First-principles data

formula	space group	case	functional	remark	result
(101) face of α-cristobalite (SiO2) bearing 4.9 single silanols (≡Si–OH) per square nanometre	-	reaction In-O-H* + ZrCl4 → In-O-ZrCl3* + HCl (next cycle's ligand exchange; following O-H* + InMe3 → O-InMe2* + CH4 and then O-InMe2* + H2O → O-InMe(OH)* + CH4 and then O-InMe(OH)* + H2O → O-In(OH)2* + CH4; the grafted In is bonded to one O and one OH of the surface), 1.63 nm² cell	HSE06-D3(BJ)//r2SCAN+rVV10	not checked against measurements; the starting surface has a lower form	E_ads before reaction (negative = bound) -2.07 eV; energy of reaction ΔEr (reactants and products both separated) -0.59 eV; energy of the separated products relative to the separated reactants for the best site identified -0.80 eV; pre-desorption reaction energy E_rxn (vs. separated reactants) -0.90 eV; ΔE_des (gaseous product) 0.30 eV
Ru(0001) with a (2×2) O adlayer at quarter-monolayer coverage in hcp hollows	-	band of the antisymmetric deformation of CH3 bonded to N (mixed with the umbrella of CH3 bonded to N; the higher in wavenumber of 2 such; 15 modes per cell) at the reacting site after the step Ti(NMe2)4 → Ti(NMe2)3* + NMe2*, 1.0 nm² cell	rev-vdW-DF2	not checked against measurements; the product may have lower forms	infrared band strength per cell for out-of-plane polarisation 15 km/mol
bare Au(111)	-	Mo atom (in ClMoO2; bonded to 2 O and Cl, and to 3 Au of the surface) of the adsorbed product of the step MoO2Cl2 → MoO2Cl* + Cl*, coverage 0.86 per nm²	PBEsol ΔSCF on r2SCAN+rVV10 geometries	its lab check passed, but had no case like this; the real surface's full reconstruction is left out; its calibration, in a metal, may not carry over; the product may have lower forms; less sure for a transition metal in a compound	EB(Mo 3d5/2) (EF = 0, calibrated to one experimental line) 229.71 eV
the gas-phase silylation MoCp2Cl2 + SiH4 → Mo(SiH3)CpCl2 + CpH	-	-	ωB97M-V//ωB97X-D3(BJ)	not checked against measurements; part of the path wasn't followed, so the barrier may be higher	Δ‡H at 298 K (singlet PES, referenced to separated reactants) 199.2 kJ mol⁻¹
molecular O2 interstitial defect in amorphous InGaO (In/Ga = 1/5)	-	at a site beside a void where it rests at charge 0 as a triplet O2 molecule, with O bonded to no metal, and O bonded to no metal	DD-PBE0	a learned potential made the glass; not checked against measurements, and a related check on crystals missed; one site in one model	U_eff 0.56 eV
boron nitride	F-43m	Mg substituting for B, charge +1, spin 1, about C3v symmetry, nucleus: N with 3 B at 1.51 to 1.53 Å and 1 Mg at 1.85 Å, with the most spin, mean of 3 alike	r2SCAN on HSE06 geometries	probably depends on the cell's size; in a test radical the isotropic part was over 25% off the all-electron value	a_iso(¹⁴N) 6.71 MHz; ¹⁴N dipolar HFCC A_dip (A∥ = A_iso + 2A_dip) 6.08 MHz
a single Al adatom at a close-packed step of W(110)	-	-	r2SCAN+rVV10	the slab's magnetism may be an artefact	minimum W distance at the step's foot 2.61 Å; Bader atomic charge at the step foot 0.83 e; absolute Hirshfeld spin magnetic moment at the base of the step 0.01 Bohr magnetons
wurtzite GaN with Fe on 4.17% of the cation sites	-	stress-free, one quasi-random Ga46Fe2N48 cell	hybrid DFT (HSE06)	not checked against measurements	open-circuit LA velocity along c, vL^D 8.13 km/s
HfZrO4	Pc	Si on Hf's site next to a vacancy of O, polar orthorhombic phase, Hf and Zr in alternate (001) planes, charge -1, spin 1/2, on the O site with 2 Hf and 1 Zr at a mean 2.11 Å, about C1 symmetry, nucleus: O with 2 Zr at 2.05 to 2.13 Å and 1 Hf at 2.09 Å, 3.04 Å from the atom with the most spin	hybrid DFT (HSE06)	-	isotropic hyperfine parameter a for ¹⁷O -9.43 MHz; ¹⁷O dipolar hyperfine coupling T (A∥ = a_iso + 2T) -1.18 MHz; e²qQ/h for ¹⁷O 1.58 MHz; EFG asymmetry parameter η 0.72; net unpaired spin inside the atomic Voronoi polyhedron 0.019 electrons; s-orbital spin population in the atom's PAW sphere 0.001 electrons
surface reaction SiCl2I2_ads → SiClI2_ads + Cl_ads on Ti5Si3(0001), Si/Ti termination	-	-	harmonic transition-state theory on rev-vdW-DF2	this method missed its lab check on barriers; the program warned about an electronic state; it probably has a faster way to split; only an estimate, as no saddle converged; a reactant or product has no intact minimum	log10 of the reverse rate constant in s⁻¹ at 300 °C, per site at unit coverages -7.4
the reaction CH3C(C)CH2* → CH2C(C)CH2* + H* on Al-terminated D023-ZrAl3(110)	-	-	rev-vdW-DF2	not checked against measurements	ΔE of reaction with adsorbates at infinite separation -0.01 eV
clean GaSb(110) surface	-	reaction InCl(g) → InCl* (adsorption of a growth species), 1.58 nm² cell	rev-vdW-DF2//r2SCAN+rVV10	not checked against measurements	adsorption energy E_ads (negative if bound) -1.29 eV
ordered Ga0.5Al0.5Sb	P-4m2	Sc substituting for Al, an ordered alloy	DD-RSH-CAM	-	only stable charge state 0.00 e
fluorine-doped GeO2 in the rutile (P42/mnm) structure (F on 1.04% of O sites, 7.5×10²⁰ F atoms per cm³)	-	periodic array of neutral dopants, at the undoped r2SCAN lattice, no spin-orbit coupling	DFT (r2SCAN)	not checked against measurements	EF − EC (undoped host with the same number of electrons in jellium) 0.897 eV
magnesium oxide	-	complex formed by Sc substituting for Mg and B substituting for Mg, charge +1, Cs symmetry, local vibrational mode: the highest of 3	PBEsol at r2SCAN's lattice	its lab check passed, but had no case like this	wave number within the harmonic approximation 709 cm-1
hydroxylated anatase TiO2(001) at a terminal OH coverage of 4.7 nm⁻²	-	surface Ti atom (bonded to 6 O; 1.5 Å below the adsorbate-free surface's top heavy atom) beside intact adsorbed MoO2Cl2, coverage 0.78 per nm²	HSE06 ΔSCF on r2SCAN+rVV10 geometries	its lab check passed, but had no case like this; the real surface's full reconstruction is left out; less sure for a transition metal in a compound	Ti 2p3/2 BE shift from the substrate signal -0.20 eV